Simulation summary

TASK predicts that an O vacancy with added N near the interface of amorphous SiO2 on amorphous InGaZnO4 (5.6 Å into the amorphous SiO2 from interface 1) (remark: one site in one model; one charge is only metastable; the passivant doesn't stay bonded at the defect; includes a wider rearrangement of the stack; an unsure charge correction; the same calculation in HSE06 missed its lab check) has a thermodynamic transition level ε(+4/+3) relative to the valence band maximum of amorphous InGaZnO4 of -0.77 eV.
TASK gives a near-interface Ga vacancy with 3 added H in an amorphous Al2O3/amorphous InGaZnO4 stack (distance from interface 1 into the amorphous InGaZnO4: 2.2 Å) (remark: one site in one model; one charge is only metastable; the glass itself may hold the carrier; the passivant doesn't stay bonded at the defect; the defect moves or rebonds away from this site; includes a wider rearrangement of the stack; its depth differs with its charge; the same calculation in HSE06 missed its lab check) a thermodynamic transition level ε(+1/0) relative to the valence band maximum of amorphous InGaZnO4 of -0.44 eV.